Computed values

According to r2SCAN, orthorhombic In2PtZr (Cmcm) has a resistivity times mean free path along worst axis of 33.6 ×10⁻¹⁶ Ω m².